[LAK on r2SCAN geometries] low-density amorphous InGaZnO4 (5.24 g/cm³), interstitial H (charge 0; as H on metal; nearest metals Zn at 1.8 Å, In at 2.4 Å, Zn at 2.6 Å, In at 2.7 Å and Zn at 2.8 Å) (remark: not checked against measurements; a learned potential made the glass; the structure isn't a minimum in HSE06; this form is never the stable one in HSE06): standard deviation of the full EPR spectrum due to In, Ga and H hyperfine splittings = 19.7 mT, RMS field spread σ_B of the whole In, Ga and H EPR hyperfine pattern about its center of gravity (largest single-nucleus contribution excluded) = 13.4 mT, spin PR (fraction of the ~170-atom supercell) = 0.038